Simulation summary

[r²SCAN] CdSbS2Br [C2/m]: mean distance from the Sb site to its 5 nearest neighbours = 2.744 Å